Calculated properties

At the r²SCAN+rVV10 level, the reaction C2H4(g) → C2H4* (addition to dangling bonds; one C atom bonds to each site) at the two atoms of one dimer (bare Si and bare Si) on silicon (001)-2x1 passivated with chlorine except at the sites involved (2.36 nm² cell) (remark: not checked against measurements) shows a ΔE$_{ads}$ of the pre-reaction complex (negative when bound) of -1.00 eV and a reaction energy ΔE (separated reactants → product) of -2.62 eV.
According to r²SCAN+rVV10, the reaction O-H* + Si(OEt)4 → O-Si(OEt)3* + EtOH (first ligand exchange) on hydroxylated (101) surface of α-cristobalite SiO$_2$, 4.9 OH nm⁻², all single silanols (1.63 nm² cell) (remark: not checked against measurements) has an adsorption energy of the reactant before it reacts (negative values mean binding) of -1.31 eV, an E(separated products) − E(separated reactants) of -0.89 eV, an energy of the separated products relative to the separated reactants, at the best site found of -1.06 eV, a reaction energy excluding product desorption (separated reactants to adsorbed products) of -1.44 eV and a product desorption energy of 0.55 eV.